Crystal & Symmetry & System & Theory & Remark & Result \\
\hline
HfC (hafnium carbide) & Fm-3m & vacancy-mediated migration of Cr, on Hf's site, paired with a vacancy of Hf & r²SCAN & - & QTAIM charge of Cr in the ground-state configuration 1.33 e; m_Cr, lowest-energy state 2.21 μ_B; ground-state relaxation volume -3.8 Å3; nearest chromium-carbon separation in the lowest-energy state 2.08 angstrom \\
Cr substituting for Al at the Σ3 (111)[1-10] symmetric tilt grain boundary in RhAl with the CsCl structure & - & one solute atom per 0.61 nm² & PBEsol & not checked against measurements; the fracture surfaces are metastable & free-surface minus interface segregation energy per solute atom (Rice-Wang, negative = embrittling), with the most stable site on either fracture surface -0.40 eV \\
the aqueous equilibrium [Hg(HSO4)(H2O)5]⁺ ⇌ [Hg(SO4)(H2O)5] + H⁺ & - & ligand, in any protonation state: sulfate & ωB97M-V/SMD//B3LYP-D4 with 12 explicit outer waters & this method missed its lab check; the method's mean absolute error on like measurements is 1.6 log units & acid dissociation constant (pKa) at 25 °C -0.8; standard Gibbs free energy of reaction at 25 °C -4.6 kJ mol⁻¹ \\
bare monoclinic HfO2(-111) & - & surface O atom (bonded to 2 Hf, and to Si of the adsorbate; 0.1 Å above the adsorbate-free surface's top heavy atom) beside reacted SiBr4 (split into Br3Si (on Hf and O) and Br (on Hf)), coverage 0.76 per nm² & r2SCAN on r2SCAN+rVV10 geometries & other products may be lower & Bader effective charge of oxygen in the ground state -1.51 e; Bader charge of O with the core hole (hole charge included) -0.89 e \\